formula & method & result \\
\hline
oxygen on a monolayer of Re on Ru on Re(0001) at +2% strain & BEEF-vdW (VASP, free layers: 2, k points: 12, layers: 4) & adsorption energy E_ads of O at 1/4 monolayer -3.52 eV; differential O adsorption energy from 1/4 to 1/2 ML -3.41 eV; adsorption energy of oxygen on increasing the coverage from 1/2 to 1 ML -3.08 eV \\
Ru (21-30) grain boundary with co-segregated S (interstitial position 1) and O (interstitial position 3) & r²SCAN (CP2K, on a learned potential's structure, mesh ang: 28, transmission mesh ang: 130) & specific grain boundary resistance 1.131 fΩ m² \\